First-principles data

RPBE on rescaled rev-vdW-DF2 geometries run on B_Ti defect at a depth of 2.8 Å in Si/Ti-terminated C54-TiSi2(131), shortest axis a, longest axis c, boron relaxes out of the lattice site (remark: the same calculation in rev-vdW-DF2 missed its lab check on pure metals; a host atom moved far off its site; metastable, as the impurity lies lower away from the site) finished: substitutional impurity formation energy (μ_B set by gaseous BH3 minus 3/2 H2, μ_Ti by bulk solid Ti) = 3.11 eV